Computed values

[DFT-HSE06] monoclinic HfO2, Au replacing Hf (Au_Hf), M_tot = 0 μ_B at q = -1, M_tot = 1 μ_B at q = -2 (remark: the host also self-traps holes; such values missed their lab check): PL FWHM (0 K, hole capture, initial charge -2) = 0.57 eV